Simulation summary

| Formula | Symmetry | Case | Theory | Remark | Result |
|---|---|---|---|---|---|
| tetragonal Ba₂SrMnS₅O | I4mm, #107 | - | r²SCAN | doubtful: it includes the strain energy of another functional's geometry | formation energy -1.62 eV atom⁻¹ |
| monoclinic TlCl₂Br | Cm, #8 | freestanding sheet, 2 ML | rVV10 | - | cleavage energy Ecl 0.24 J/m² |
| rhombohedral Ni₃AuBi₈(0001) surface | R3̄, #148 | thickness t = 11.2 Å | GGA-PBEsol | doubtful: the cells may differ in a second way, such as a distortion that only some of them made, so their differences needn't come from the stated change | density of states N(E) averaged over approximately EF ± 0.2 eV 0.640 states/eV per atom |
| tetragonal Ru₂NiAl₂ | I4mm, #107 | neutral point defect Ni_Al (14-fold site), 25-atom simulation cell | DFT-LDA | - | density of states N(E) averaged over approximately EF ± 0.4 eV 1.093 states/eV per atom |
| MnV2Co4Ga | I4mm | - | GGA-PBEsol | doubtful: it relaxed to a cell whose proportions differ from the given one's by over 8% | mean atomic volume 11.4 Å³/atom |
| ZrSSe | P2/m | - | r²SCAN+D3(BJ) | - | theoretical Eg (direct) 0.984 eV |
| trigonal ScHf₂N₃(112̄0) surface | P3̄m1, #164 | thickness t = 9.5 Å | rev-vdW-DF2 | doubtful: it includes the strain energy of another functional's geometry | surface energy γ 3.20 J/m² |
| trigonal In₃AlAsSb₃ | P3m1, #156 | neutral point defect As_Sb (site 1 of 3), pure-element reservoirs, 32-atom supercell | r²SCAN | - | formation enthalpy -0.31 eV |
| monoclinic Ag₃Al₅(010) surface | Cm, #8 | thickness t = 4.4 Å | DFT-LDA | - | vacuum work function 4.53 eV |
| rhombohedral CoCu | R3̄m, #166 | - | HSE | - | theoretical bandgap 0.00 eV |
| tetragonal CuCd₂AlS₄ | I4̄, #82 | - | GGA-PBEsol | - | formation energy -0.72 eV atom⁻¹ |
| tetragonal AgCu | P4/nmm, #129 | - | r²SCAN | - | mean atomic volume 14.4 Å³/atom |